r2SCAN meta-GGA run on cubic yttrium oxide, vacancy-germanium pair (v(O)–Ge(Y)), charge -3, on the Y site with 6 O at 2.25 to 2.33 Å finished: atoms-in-molecules (AIM) charge of one yttrium atom 4.2 Å from the defect's center = 2.19 e, atoms-in-molecules (AIM) charge of one yttrium atom 4.5 Å from the defect's center = 2.19 e, atoms-in-molecules (AIM) charge of one yttrium atom 4.6 Å from the defect's center = 2.20 e